Computed values

At the r2SCAN+rVV10 level, a Pt₅Pd₃(110) slab (P4/mmm) (t_film = 9.8 Å) (remark: doubtful: it includes the strain energy of another functional's geometry) shows a γ_surf of 2.37 J/m².
According to r²SCAN, a Pd₂AuSn₄(10-11) slab (R-3m) (t_film = 7.5 Å) has a γ_surf of 0.67 J/m².